First-principles data

* wurtzite GaN, H_i–Cd_Ga pair, charge state 0: DFT-r2SCAN (remark: such values missed their lab check, which had only other elements) mean initial-state Ga 2p binding energy shift of 3 atoms at 2.2 Å from the defect centre, relative to the pristine crystal 0.32 eV, mean initial-state Ga 2p binding energy shift of 3 atoms at 4.0 Å from the defect centre, relative to the pristine crystal 0.13 eV